With binary-encounter-Bethe (BEB) theory on Hartree-Fock orbitals with an ωB97M-V threshold, we obtain for gaseous SiH(OMe)2 (name: hydridodimethoxosilicon) (remark: not checked against measurements) a total EI cross section (8 eV) of 0.0618 Å², a total EI cross section (10 eV) of 0.363 Å², a total EI cross section (12 eV) of 0.627 Å², a total EI cross section (15 eV) of 1.44 Å², a total EI cross section (20 eV) of 3.59 Å² and a total EI cross section (30 eV) of 7.32 Å².